First-principles data

At the HSE06 hybrid DFT level, Be2GeSiN4 (P-4m2) shows an E_form of -0.98 eV per atom.
According to r2SCAN+D4, ScPTe (P4/nmm, No. 129) has an E_form of -1.10 eV per atom.
At the r2SCANh level, trirutile-type Bi2MgO6 shows an E_form of -1.35 eV per atom.
According to r2SCAN meta-GGA, ZnMn2N3 (Immm, No. 71) has an E_form of -0.33 eV per atom.
According to r2SCAN meta-GGA, wurtzite ZnO has an E_form of -1.64 eV per atom. In experiments on it, the formation enthalpy is -350.46 kJ/mol (single crystal, 298.15 K, calorimetry).
According to r2SCAN meta-GGA, LiCoB4 (Cmmm) has an E_form of -0.15 eV per atom.
According to r2SCAN+rVV10, Hg2AuAlTe4 (I-42m) has an E_form of -0.24 eV per atom.
According to r2SCAN meta-GGA, Be16BC7 (P4/mmm, No. 123) has an E_form of -0.24 eV per atom.
At the r2SCAN meta-GGA level, MgTaC2 (R-3m) shows an E_form of 0.00 eV per atom.
According to DFT (PBEsol), Zr2BeBN (R3m, No. 160) has an E_form of -1.19 eV per atom.
At the r2SCAN meta-GGA level, HgGaAlGeAs4 (Pc) shows an E_form of -0.25 eV per atom.
At the r2SCAN meta-GGA level, YTaRu4SnGe (P4/mmm, No. 123) shows an E_form of -0.49 eV per atom.